{"formula": "AuAlS2", "sg": "P3221", "xc": "HSE06", "calculated band gap [eV]": 2.6}
{"formula": "Cs2AuCl4", "sg": "#65", "xc": "HSEsol", "calculated band gap [eV]": 1.4}
{"formula": "Ag3BCl6", "sg": "C2/m", "xc": "r2SCAN", "calculated band gap [eV]": 1.7}
{"formula": "KLaPt2S6", "sg": "C2/m", "xc": "HSE06", "calculated band gap [eV]": 2.1}
{"formula": "LaPS", "sg": "Pnma", "xc": "PBE", "calculated band gap [eV]": 0.1}
{"formula": "CsSrAs", "sg": "#129", "xc": "HSE06", "calculated band gap [eV]": 1.7}
{"formula": "Ba2HfSnO6", "sg": "#225", "xc": "HSE06", "calculated band gap [eV]": 5.9}
{"formula": "elpasolite Rb2NaAlF6", "sg": "#225", "xc": "r²SCAN0", "calculated band gap [eV]": 10.9}
{"formula": "HgO", "sg": "#221", "xc": "r²SCAN+rVV10", "calculated band gap [eV]": 0.0, "measured": "HgO (Pnma): band gap 2.19 eV (photoconductivity)"}
{"formula": "Cs2NaTlBr6", "sg": "Fm-3m", "xc": "HSE06", "calculated band gap [eV]": 1.9}
{"formula": "BaLaMgTaO6", "sg": "#11", "xc": "r2SCAN", "calculated band gap [eV]": 4.5}
{"formula": "La2PI", "sg": "#166", "xc": "HSE06", "calculated band gap [eV]": 0.0}